Task: estimate the HSE06 hybrid DFT result for the (Fe_Ga–Nᵢ) defect complex in α-GaN (charge +1, spin 5/2, about C1 symmetry, nucleus: Ga with 4 N at 1.89 to 2.09 Å, 3.48 Å from the atom with the most spin) (remark: a state with opposed spins is lower; not HSE06's ground state; the isotropic part lacks core polarization).
Answer: isotropic ⁶⁹Ga hyperfine coupling a 10.5 MHz and axial ⁶⁹Ga hyperfine coupling b (A∥ = a + 2b) 2.89 MHz